[HSE] TiTa4Mo5 in No. 123, (1 1 0) slab, 9.0 Å film (remark: doubtful: it includes the strain energy of another functional's geometry): surface energy = 2.78 J m-2
[GGA-PBEsol] Pt3TeS2Se3, 2D sheet (remark: doubtful): VBM depth below vacuum = 5.43 eV
[HSE] Sc3GaO in P63/mmc, In substituting for Ga, 1 in 6: substitutional energy = 0.19 eV
[r²SCAN] Mn3N in No. 187: cell volume per atom = 9.0 A^3/atom
[HSE] K2NaInBr4 in No. 10, sodium-site magnesium, 1 in 4: theoretical largest spacing between adjacent energy levels near the Fermi level = 3.184 eV, theoretical energy gap between occupied and unoccupied states = 0.022 eV, total spin magnetic moment of the cell = 1 μ_B, maximum atom-resolved spin moment = 0.073 μ_B
[HSE] Fe3Pt2Pd, (101) surface slab, about 10 Å thick ({301} on the underlying tetragonal axes): work function = 4.34 eV
[r²SCAN] BaSrPt in No. 156 (remark: doubtful): average vF = 4.125 10⁵ m/s
[N12] In3Ga2AsNSb3 in No. 1: E_mix (ref. In3Ga2N2Sb3 and In3Ga2As2Sb3, both C2) = 4.065 meV/atom
[PBEsol+DMFT] cubic ZrN, zirconium-site chromium, 3.7% Cr: max. long-lived d moment (PM state) = 2.569 μ_B, maximum instantaneous local moment of a d shell = 2.841 μ_B
[HSE] RhAg2F8 in No. 12, (1 0 0) slab, 14.5 Å film: work function = 7.65 eV
[r²SCAN] Ti5Sn3O in No. 193, neutral oxygen interstitial, 36-atom cell: N(E) within ~0.4 eV of EF = 0.614 states/eV per atom
[DFT-LDA] Ta5Mo in No. 65, (0 1 0) slab, 6.9 Å film (remark: doubtful: it includes the strain energy of another functional's geometry): surface energy = 2.79 J m-2